Calculated properties

Crystal & Case & Method & Remark & Result \\
\hline
amorphous form of InGaZnO$_4$ & O atom (bonded to 3 In and 1 Ga at 1.98 to 2.24 Å), defect-free quenched configuration #5 & r²SCAN with semicore states & such values missed their lab check; a learned potential made the glass & ¹⁷O quadrupole coupling C_Q (eQV_zz/h) 2.09 MHz \\
a-Ta$_2$O$_5$ with an OH site density of 4.7 sites/nm² & reaction O-[C3H9Si]* + MoCl5 → O-MoCl4* + [C3H9Si]Cl at a full inhibitor layer of (dimethylamino)trimethylsilane (bound by SiMe3(NMe2) + H* → SiC3H9* + C2H7N; 3.9 per nm²), less one molecule per cell,, surface cell area 1.27 nm² & r²SCAN+rVV10 & not checked against measurements; one patch of a glass that a learned potential made; the slab has a lower form & transition-state energy relative to the separated reactants 2.01 eV; E$_a$ from the adsorbed state 2.53 eV; adsorbed-product state energy with respect to the isolated reactants 0.19 eV; ΔE$_{rxn}$ (separated reactants → separated products) -0.23 eV \\